Simulation summary

[GGA-PBEsol] CuPS3 (space group No. 136), ε_[001] = +3.6%, uniaxial: strain-induced change in total energy = 4.749 meV/atom, uniaxial stress σ (positive in tension) = 2.164 GPa
[PET-MAD-S 1.6+D3(BJ) (machine-learned potential)] Ga3PAs2 (space group I-4m2), +1.2% biaxial strain in the (001) plane: strain-induced change in total energy = 2.160 meV/atom, half-trace of the in-plane stress tensor (compression negative) = 1.320 GPa
[OFR2] SrO2 (space group Cmcm), -1% biaxial strain in the (001) plane: strain-induced change in total energy = 1.860 meV/atom, half-trace of the in-plane stress tensor (compression negative) = -1.523 GPa
[r²SCAN] HfNb2N (space group No. 129), +1% (001) biaxial strain: strain-induced change in total energy = 2.730 meV/atom, half-trace of the in-plane stress tensor (compression negative) = 2.847 GPa
[SevenNet-l3i5 (machine-learned potential)] VPd2Pt (space group No. 123), -2.4% (100) biaxial strain: strain-induced change in total energy = 13.65 meV/atom, half-trace of the in-plane stress tensor (compression negative) = -6.442 GPa
[vdW-DF2] InS (indium monosulfide) (space group No. 58), -3.6% (100) biaxial strain: strain-induced change in total energy = 11.81 meV/atom, half-trace of the in-plane stress tensor (compression negative) = -1.883 GPa
[r²SCAN] PbSnSSe (space group No. 160), -3% (0001) biaxial strain, out-of-plane dimension fixed (remark: doubtful): strain-induced change in total energy = 20.08 meV/atom
[r²SCAN] AgCuTl2S4 (space group No. 121), +2.4% (001) biaxial strain: strain-induced change in total energy = 3.805 meV/atom, half-trace of the in-plane stress tensor (compression negative) = 1.043 GPa
[DFT-LDA] LuScAu2O6 (space group No. 10), +4.5% (100) biaxial strain: strain-induced change in total energy = 53.51 meV/atom, half-trace of the in-plane stress tensor (compression negative) = 14.11 GPa
[r²SCAN] Li2CdI4 (space group No. 111), +2.4% (001) biaxial strain: strain-induced change in total energy = 1.230 meV/atom, half-trace of the in-plane stress tensor (compression negative) = 0.207 GPa
[rSCAN] Bi2S3 (bismuth sulfide) (space group No. 167), ε_[0001] = -0.8%, uniaxial: strain-induced change in total energy = 0.165 meV/atom, uniaxial stress σ (positive in tension) = -0.237 GPa
[GGA-PBEsol] HfZrNiS4 (space group No. 8), +2% (001) biaxial strain, out-of-plane dimension fixed: strain-induced change in total energy = 8.841 meV/atom, half-trace of the in-plane stress tensor (compression negative) = 3.665 GPa
[MACE-MPA-0 (machine-learned potential)] LuZnPO (space group No. 166), ε_[1-100] = -1.6%, uniaxial: strain-induced change in total energy = 1.956 meV/atom, uniaxial stress σ (positive in tension) = -2.451 GPa
[PET-OMat-S+D3(BJ) (machine-learned potential)] Ba3SrNb2O9 (space group No. 164), -2.4% (0001) biaxial strain: strain-induced change in total energy = 10.48 meV/atom, half-trace of the in-plane stress tensor (compression negative) = -4.511 GPa
[PET-OMat-S (machine-learned potential)] Al2Tl2SSe3 (space group No. 156), -3% (0001) biaxial strain, out-of-plane dimension fixed: strain-induced change in total energy = 16.84 meV/atom, half-trace of the in-plane stress tensor (compression negative) = -4.110 GPa
[r²SCAN] InAl2P3 (space group Imm2), +2.4% biaxial strain in the (001) plane: strain-induced change in total energy = 9.341 meV/atom, half-trace of the in-plane stress tensor (compression negative) = 2.774 GPa
[GGA-PBEsol] Si3Ge2Sn (space group No. 119), ε_[001] = -1.2%, uniaxial: strain-induced change in total energy = 0.968 meV/atom, uniaxial stress σ (positive in tension) = -1.064 GPa
[vdW-DF2] Hf2SnSSe5 (space group No. 156), ε_[11-20] = +2.4%, uniaxial: strain-induced change in total energy = 4.334 meV/atom, uniaxial stress σ (positive in tension) = 2.051 GPa
[SCAN] HfPtSi (space group No. 216), ε_[001] = +1%, uniaxial: strain-induced change in total energy = 0.940 meV/atom, uniaxial stress σ (positive in tension) = 1.709 GPa
[TM] ScGaAl2N4 (space group No. 65), ε_[100] = +1.5%, uniaxial: strain-induced change in total energy = 2.430 meV/atom, uniaxial stress σ (positive in tension) = 5.622 GPa
[PET-OMAD-S (machine-learned potential)] rutile iridium oxide, ε_[100] = -1%, uniaxial: strain-induced change in total energy = 0.305 meV/atom, uniaxial stress σ (positive in tension) = -0.867 GPa
[GGA-PBEsol] ZrO2 (zirconia) (space group No. 137), ε_[001] = -1%, uniaxial: strain-induced change in total energy = 1.053 meV/atom, uniaxial stress σ (positive in tension) = -3.091 GPa
[r2SCAN-L] CsTiO6Cl (space group P312), -2.4% biaxial strain in the (0001) plane: strain-induced change in total energy = 14.16 meV/atom, half-trace of the in-plane stress tensor (compression negative) = -5.857 GPa
[GGA-PBEsol] B-tantalum pentoxide (space group No. 15), -1.5% (001) biaxial strain: strain-induced change in total energy = 4.686 meV/atom, half-trace of the in-plane stress tensor (compression negative) = -4.229 GPa
[rVV10] CaGe3S4 (space group No. 6), -2.4% (010) biaxial strain: strain-induced change in total energy = 7.231 meV/atom, half-trace of the in-plane stress tensor (compression negative) = -2.254 GPa
[SevenNet-l3i5 (machine-learned potential)] Mn6N (space group No. 162), -0.8% (0001) biaxial strain: strain-induced change in total energy = 0.984 meV/atom, half-trace of the in-plane stress tensor (compression negative) = -1.998 GPa
[r²SCAN] AgAlSiS4 (space group No. 82), +1% (001) biaxial strain, out-of-plane dimension fixed: strain-induced change in total energy = 1.201 meV/atom, half-trace of the in-plane stress tensor (compression negative) = 0.852 GPa
[rVV10] 3R-molybdenum disulfide, +2% [1-100] uniaxial strain, lateral dimensions fixed: strain-induced change in total energy = 4.278 meV/atom, uniaxial stress σ (positive in tension) = 3.902 GPa
[r²SCAN] MgZnCuInS4 (space group No. 82), +4.5% shear, axes [001] and [110]: strain-induced change in total energy = 5.208 meV/atom, stress in shear = 1.754 GPa
[MACE-MPA-0 (machine-learned potential)] Ti3Cu4 (space group No. 139), +1% [001] uniaxial strain, lateral dimensions fixed: strain-induced change in total energy = 0.919 meV/atom, uniaxial stress σ (positive in tension) = 2.044 GPa
[PET-MAD-S 1.6 (machine-learned potential)] CdAs2 (cadmium diarsenide) (space group No. 98), -3% (001) biaxial strain: strain-induced change in total energy = 8.896 meV/atom, half-trace of the in-plane stress tensor (compression negative) = -1.858 GPa
[r²SCAN] NaGaO2 (sodium gallate) (space group No. 166), +1% (0001) biaxial strain: strain-induced change in total energy = 2.377 meV/atom, half-trace of the in-plane stress tensor (compression negative) = 3.668 GPa